DFT results

| compound | space group | case | theory | exciton binding energy (lowest direct state) [eV] | E$_{X}$ (lowest bright state) [eV] | refractive index at 589 nm including excitonic effects | measured |
|---|---|---|---|---|---|---|---|
| calcium fluoride (CaF$_{2}$) | Fm$\bar{3}$m, no. 225 | (110) plane strained biaxially by +2% | HSE06+BSE | 1.325 | 8.102 | 1.571 | unstrained CaF2 (Fm-3m): exciton binding energy 1 eV (single crystal, from exciton peak to conduction band bottom, spectra accuracy about 0.6 eV, X-ray emission/quantum yield spectra); unstrained CaF2 (fluorite, Fm-3m): refractive index 1.42 (polycrystal, at 2000 nm) |
| AsF$_{4}$ | P1, no. 1 | at 1.5 GPa | G0W0+BSE | 3.239 | 6.210 | 1.558 | - |